First-principles data

BaCo2Bi2O (P4/mmm, #123) ((001)-plane biaxial strain: -1.5%) was studied in MACE-MPA-0 (machine-learned potential), where its E(ε) − E(0) equals 3.312 meV per atom and its direction-averaged in-plane stress σip (positive for tension) equals -1.429 GPa. P-AuBr (uniaxially strained by -4.5% along [100], zero transverse strain) was studied in PBE+D3(BJ), where its E(ε) − E(0) equals 5.439 meV per atom and its uniaxial stress σ (positive in tension) equals -1.518 GPa. Within LDA, orthorhombic MoO3 (under uniaxial strain of +1% in the [100] direction) is found to have an E(ε) − E(0) of 0.164 meV per atom and a uniaxial stress σ (positive in tension) of 0.423 GPa. Within r²SCAN+rVV10, TiS2 (P-3m1, #164) ((0001)-plane biaxial strain: +2%) is found to have an E(ε) − E(0) of 7.850 meV per atom and a direction-averaged in-plane stress σip (positive for tension) of 3.429 GPa.